First-principles data

Within r²SCAN+rVV10, the potassium silver zinc chloride KAgZnCl$_{5}$ (C2/c) is found to have a number of electrons in occupied 3p states per K atom of 6.0, a centre of gravity of the occupied K 3p states with respect to the top of the valence band of -11.67 eV, a number of electrons in occupied 4d states per Ag atom of 9.5, a centre of gravity of the occupied Ag 4d states with respect to the top of the valence band of -3.11 eV, a number of electrons in occupied 3d states per Zn atom of 10 and a centre of gravity of the occupied Zn 3d states with respect to the top of the valence band of -5.47 eV.
Sc2GeN (R-3m) was studied in r²SCAN, where its number of electrons in occupied 3d states per Sc atom equals 1.7, its normalized first moment of the occupied Sc 3d projected density of states about E$_{F}$ equals -2.87 eV, its number of electrons in occupied 4s states per Ge atom equals 1.5, its normalized first moment of the occupied Ge 4s projected density of states about E$_{F}$ equals -8.52 eV, its number of electrons in occupied 4p states per Ge atom equals 3.0 and its normalized first moment of the occupied Ge 4p projected density of states about E$_{F}$ equals -2.63 eV.
the niobium iron germanide Nb$_{2}$Fe$_{3}$Ge (R$\bar{3}$m) was studied in r²SCAN, where its number of electrons in occupied 4p states per Ge atom equals 3.1 and its normalized first moment of the occupied Ge 4p projected density of states about E$_{F}$ equals -4.24 eV.
Cu(SO$_{2}$)$_{2}$(PF$_{6}$)$_{2}$ (Fdd2) was studied in r²SCAN, where its number of electrons in occupied 2p states per O atom equals 4.7, its centre of gravity of the occupied O 2p states with respect to the top of the valence band equals -3.66 eV, its number of electrons in occupied 2p states per F atom equals 5.6 and its centre of gravity of the occupied F 2p states with respect to the top of the valence band equals -3.54 eV.